[DFT (r2SCAN)] PbZrO3 (Pbam), chromium interstitial defect (remark: this charge state isn't settled): d_min(Cr–O), q = -2 = 2.03 Å, d_min(Cr–O), q = -4 = 2.04 Å
[HSE06 on r2SCAN geometries] In-Ga-O in the amorphous phase (In:Ga at. ratio 3:1), O atom (bonded to 2 In and 1 Ga; 2.83 Å from the defect) at interstitial H (charge +1; as a hydroxyl; nearest metals In at 2.7 Å, In at 2.7 Å, In at 2.8 Å, Ga at 3.1 Å and In at 3.5 Å) (remark: such values missed their lab check; a learned potential made the glass): C_Q (e²qQ/h) of ¹⁷O = 4.36 MHz